DFT results

Formula; Symmetry; Case; Functional; Remark; Result
InPbS; R-3m; at 3 GPa; DFT-LDA; -; density of electronic states g(E) within roughly 0.2 eV on either side of the Fermi level 0.523 states/eV per atom
SrMg3; P63/mmc; -; r2SCAN meta-GGA; -; density of electronic states g(E) within roughly 0.2 eV on either side of the Fermi level 0.656 states/eV per atom
tetragonal HoOs2Sn2; #139; -; GGA-PBEsol; -; "density of electronic states g(E) within roughly 0.2 eV on either side of the Fermi level 1.485 states/eV per atom; spin polarization P close to the Fermi level -46.42 %; largest single-site spin moment (m_max) 3.544 μB"
cubic C3GeSi4; #215; -3% (001) biaxial strain; GGA-PBE; -; "density of electronic states g(E) within roughly 0.2 eV on either side of the Fermi level 0.130 states/eV per atom; ΔE vs. the undeformed cell 22.12 meV per atom; avg. in-plane stress (+ = tension) -9.609 GPa"
Cu2GeTe3; Imm2; +1% biaxial strain in the (100) plane; GGA-PBE; -; density of electronic states g(E) within roughly 0.2 eV on either side of the Fermi level 0.179 states/eV per atom
trigonal HfMoN2; #164; -; WC; doubtful; "density of electronic states g(E) within roughly 0.2 eV on either side of the Fermi level 0.265 states/eV per atom; ⟨vF⟩ 3.610 10⁵ m/s"
monoclinic OSiTe3; #8; -; rev-vdW-DF2; -; density of electronic states g(E) within roughly 0.2 eV on either side of the Fermi level 0.316 states/eV per atom
hexagonal ReSSe; #186; -; revTPSS; -; density of electronic states g(E) within roughly 0.2 eV on either side of the Fermi level 0.707 states/eV per atom
tetragonal Co2P2Sr; #139; -; DFT-LDA; -; "density of electronic states g(E) within roughly 0.2 eV on either side of the Fermi level 0.917 states/eV per atom; spin polarization P close to the Fermi level 6.99 %; largest single-site spin moment (m_max) 0.086 μB"
tetragonal HfSi2Ta; #123; -; DFT-LDA; -; "density of electronic states g(E) within roughly 0.2 eV on either side of the Fermi level 0.529 states/eV per atom; ⟨vF⟩ 4.768 10⁵ m/s; Hill shear modulus 63.44 GPa; Young's modulus (Voigt–Reuss–Hill average) 167.6 GPa; elastic stiffness c11 238.6 GPa; elastic stiffness c12 185.7 GPa"
L11 CuPt; #166; at p = 12 GPa; DFT-LDA; -; "density of electronic states g(E) within roughly 0.2 eV on either side of the Fermi level 0.396 states/eV per atom; ⟨vF⟩ 7.821 10⁵ m/s; free-carrier plasma energy averaged over all directions 7.367 eV; bare in-plane plasma frequency ωp,ab 8.242 eV; c-axis Drude plasma frequency 5.195 eV; product of resistivity and electron mean free path, averaged over directions 7.747 10⁻¹⁶ Ω m²"
NbSe2; -; two-dimensional (2D) nanosheet, biaxially strained in plane by +0.5%; r2SCAN meta-GGA; -; "density of electronic states g(E) within roughly 0.2 eV on either side of the Fermi level 0.950 states/eV per atom; ΔE vs. the undeformed cell 0.643 meV per atom; average in-plane stress (tensile positive) 0.634 N/m"